Crystal  Symmetry  Theory  Electronic density of states near the Fermi level (within about 0.2 eV) [states/eV per atom]  ⟨v_F⟩ [10⁵ m/s]
TiVCN  P4/mmm  AM05  0.514  4.890